{"formula": "RuCo3", "sg": "C2/m", "case": "in the FeCo3 lattice", "xc": "PBE", "density of states N(E) averaged over approximately E_F ± 0.2 eV [states/eV per atom]": 1.574, "mean Fermi velocity ⟨v_F⟩ [10⁵ m/s]": 2.548, "spin polarization around the Fermi energy [%]": -11.56, "maximum local spin moment [Bohr magnetons]": 1.134}
{"formula": "TaGe", "sg": "F-43m", "xc": "r²SCAN+rVV10", "density of states N(E) averaged over approximately E_F ± 0.2 eV [states/eV per atom]": 0.678, "mean Fermi velocity ⟨v_F⟩ [10⁵ m/s]": 4.412}
{"formula": "Nb2GaC MAX phase", "sg": "P63/mmc", "case": "on the lattice of Nb2AlC", "xc": "r²SCAN+rVV10", "density of states N(E) averaged over approximately E_F ± 0.2 eV [states/eV per atom]": 0.413}
{"formula": "MnFe3Co4", "sg": "Cm", "xc": "RPBE", "density of states N(E) averaged over approximately E_F ± 0.2 eV [states/eV per atom]": 0.824, "spin polarization around the Fermi energy [%]": -32.14, "maximum local spin moment [Bohr magnetons]": 2.784}
{"formula": "HfNbN2", "sg": "P3m1", "xc": "PW91", "density of states N(E) averaged over approximately E_F ± 0.2 eV [states/eV per atom]": 0.678, "mean Fermi velocity ⟨v_F⟩ [10⁵ m/s]": 2.806}
{"formula": "Pd3Bi2S2", "sg": "R-3m", "case": "+3.6% shear strain between [0001] and [1-100]", "xc": "PBEsol", "density of states N(E) averaged over approximately E_F ± 0.2 eV [states/eV per atom]": 0.451, "energy difference ΔE with respect to the unstrained lattice [meV atom⁻¹]": 2.840, "shear stress component [GPa]": 1.245}
{"formula": "InBAs2", "sg": "R3m", "xc": "r2SCAN", "density of states N(E) averaged over approximately E_F ± 0.2 eV [states/eV per atom]": 0.069}
{"formula": "NiFe", "sg": "Pm-3m", "xc": "WC", "density of states N(E) averaged over approximately E_F ± 0.2 eV [states/eV per atom]": 1.586, "mean Fermi velocity ⟨v_F⟩ [10⁵ m/s]": 2.631, "spin polarization around the Fermi energy [%]": -78.72, "maximum local spin moment [Bohr magnetons]": 2.703, "expt.": "Fe0.5Ni0.5 (alloy, Fm-3m): ordered moment = 2.6 μB (for Fe, neutron diffraction and magnetometry)"}
{"formula": "HfZrN2", "sg": "P4/mmm", "xc": "PBEsol", "density of states N(E) averaged over approximately E_F ± 0.2 eV [states/eV per atom]": 0.300, "mean Fermi velocity ⟨v_F⟩ [10⁵ m/s]": 10.43, "Voigt–Reuss–Hill shear modulus [GPa]": 167.3, "Young's modulus (Voigt–Reuss–Hill average) [GPa]": 417.8, "stiffness matrix element C11 [GPa]": 496.7, "stiffness matrix element C12 [GPa]": 234.8}
{"formula": "Cu3Au-type VPt3", "case": "in the VZn3 lattice", "xc": "PBE", "density of states N(E) averaged over approximately E_F ± 0.2 eV [states/eV per atom]": 1.016, "mean Fermi velocity ⟨v_F⟩ [10⁵ m/s]": 2.767, "spin polarization around the Fermi energy [%]": 72.06, "maximum local spin moment [Bohr magnetons]": 1.384, "Drude plasma energy ħω_p averaged over directions [eV]": 4.695, "bulk resistivity × MFP, directional mean [10⁻¹⁶ Ω m²]": 8.275, "expt.": "unstrained VPt3 (phase not stated): ordered moment = 1 μB (for V, 1.7 K, atomically ordered)"}
{"formula": "Au4GeSiSb4", "sg": "Amm2", "xc": "PBEsol", "remark": "doubtful", "density of states N(E) averaged over approximately E_F ± 0.2 eV [states/eV per atom]": 0.367}
{"formula": "MgAgZnPb", "sg": "F-43m", "xc": "LAK", "density of states N(E) averaged over approximately E_F ± 0.2 eV [states/eV per atom]": 0.436, "mean Fermi velocity ⟨v_F⟩ [10⁵ m/s]": 11.01}